Calculated properties

Q: What does r2SCAN give for Zr5Co2Ga [I4/mcm, tetragonal]?
A: The states at the Fermi level is 0.83 per eV per atom.

Q: What does r2SCAN give for Y3Pd2Au [Cmmm, orthorhombic]?
A: The states at the Fermi level is 0.63 per eV per atom.

Task: estimate the r2SCAN result for ThMgSi2 [I4_1/amd, tetragonal].
Answer: states at the Fermi level 0.60 per eV per atom

Q: What does r2SCAN give for HfZr2Pd4Sb4 [Pm, monoclinic]?
A: The states at the Fermi level is 0.18 per eV per atom.

Q: What does r2SCAN give for NbNi3Au2 [Cmmm, orthorhombic]?
A: The states at the Fermi level is 0.57 per eV per atom.

Q: What does r2SCAN give for Mg2Zn5Ga3 [Ibam, orthorhombic]?
A: The states at the Fermi level is 0.20 per eV per atom.

Q: What does r2SCAN give for CrPd9Te2 [P4/mmm]?
A: The states at the Fermi level is 0.80 per eV per atom.

Q: What does r2SCAN give for Fe2IrCu [Cmmm]?
A: The states at the Fermi level is 0.51 per eV per atom.

Task: estimate the r2SCAN result for Hf3RhC [Cmcm, orthorhombic].
Answer: states at the Fermi level 0.91 per eV per atom

Q: What does r2SCAN give for SrPd3Si2 [P6/mmm, hexagonal]?
A: The states at the Fermi level is 0.50 per eV per atom.

Task: estimate the r2SCAN result for Nb3V8Pt [R3m, rhombohedral].
Answer: states at the Fermi level 0.93 per eV per atom

Task: estimate the r2SCAN result for Sr2Ir [Fm-3m, cubic].
Answer: states at the Fermi level 1.02 per eV per atom

Task: estimate the r2SCAN result for Sm5Ir2 [C2/c, monoclinic].
Answer: states at the Fermi level 0.95 per eV per atom

Q: What does r²SCAN+rVV10 give for Ba2FeAs2 [Ibam, orthorhombic]?
A: The states at the Fermi level is 0.077 per eV per atom.

Q: What does r2SCAN give for SrIn7 [Fm-3m, cubic]?
A: The states at the Fermi level is 0.53 per eV per atom.

Q: What does r2SCAN give for Ba2PtZn3Ga4 [P-4m2]?
A: The states at the Fermi level is 0.41 per eV per atom.